Simulation summary

Task: estimate the CHGNet 0.3.0 (machine-learned potential) result for cubic cesium lead chloride (ε_biax = +1% in the (001) plane).
Answer: energy relative to the unstrained cell 1.116 meV/atom and mean in-plane stress, positive in tension 0.454 GPa

Q: What does MS0 give for Ba2HgSe2F2 (space group P-4m2)?
A: The mean electron mass is 0.32 m_e.

Q: What does LDA (VWN) give for Mn₂CaSb₂ (space group P-3m1) ((0001)-plane biaxial strain: +3%, cell clamped out of plane) (remark: not the ground state)?
A: The net moment is 1.31 μB/atom.

Q: What does DFT (r2SCAN) give for Pt₂MnZr (space group Pmmm) (ε_biax = -1% in the (001) plane) (remark: not the ground state)?
A: The net moment is 0.00 μB/atom.